Simulation summary

crystal; space group; case; theory; volume [Å³ per atom]
CrSeF; Cm; -; DFT (PBE); 17.6
MgCu2Be3; P6/mmm; -; r2SCAN meta-GGA; 11.3
NaLi3Co2Ga6; P6/mmm; no spin; r2SCAN meta-GGA; 14.5
VCuCs2Se4; Fddd; -; r2SCAN meta-GGA; 32.7